- Y<sub>3</sub>GaC (Pm-3m): r²SCAN+rVV10 mass per unit volume 5.10 g/cm³, formation energy ΔE<sub>cp</sub> relative to the most competing phases 9 meV/atom, E<sub>coh</sub> per atom 5.37 eV/atom, density of states at the Fermi energy 0.07 per eV per atom
- ScGe<sub>3</sub> (Cmcm): DFT (LDA) mass per unit volume 6.26 g/cm³, formation energy ΔE<sub>cp</sub> relative to the most competing phases 13 meV/atom, density of states at the Fermi energy 0.33 per eV per atom
- Ag<sub>16</sub>Cu<sub>8</sub>PdP<sub>7</sub>Se<sub>32</sub> (P1): DFT-r2SCAN mass per unit volume 5.75 g/cm³, formation energy ΔE<sub>cp</sub> relative to the most competing phases 34 meV/atom, E<sub>coh</sub> per atom 3.06 eV/atom, density of states at the Fermi energy 0.00 per eV per atom
- vacancy-ordered double perovskite Rb2SnBr6 (Fm-3m): r²SCAN+rVV10 mass per unit volume 4.30 g/cm³, formation energy ΔE<sub>cp</sub> relative to the most competing phases -103 meV/atom, E<sub>coh</sub> per atom 2.96 eV/atom